Calculated properties

Calculations on the aqueous cleavage of the Mo-O bond of MoO2(OH)-OMoO2OH (a cluster model of MoO3) by H2O2 (keeping its O-O bond) (3 further explicit waters, etchant at 1 mol/L, a path on which the metal first binds the new group) with ωB97M-V/SMD//B3LYP-D4 (remark: this method missed its lab check; includes the metal's uptake of water; the metal may hold too few waters; forms with a further bridge, which can be much lower, were left out) yield an E_rel(Int3) vs. separated reactants, bond unbroken, new non-aqua group on the metal of -79.6 kJ mol⁻¹, an electronic energy ΔE of transition state 4 (Mo–O bond rupture) referenced to the free reactants of -27.3 kJ mol⁻¹ and an electronic energy of the product complex relative to the isolated reactants of -72.5 kJ mol⁻¹.
With ωB97M-V/SMD//B3LYP-D4, we obtain for the aqueous cleavage of the Si-O bond of SiF3-OHf(OH)3 (a cluster model of a silicate of Hf) by water (helped by H3PO4) (3 further explicit waters, etchant at 1 mol/L, associative path) (remark: this method missed its lab check; includes the metal's uptake of water; the metal may hold too few waters; forms with a further bridge, which can be much lower, were left out) an IM3 adduct electronic energy (vs. free reactants) of -141.3 kJ mol⁻¹, an electronic energy of the fourth saddle point (hydrogen transfer) measured from the separated-reactant limit of -114.9 kJ mol⁻¹, an E(adduct INT4) − E(separated reactants) of -117.5 kJ mol⁻¹, an electronic energy of TS5 (Si–O bond cleavage) relative to the separated reactants of -103.2 kJ mol⁻¹ and an electronic energy of the product complex relative to the isolated reactants of -148.7 kJ mol⁻¹.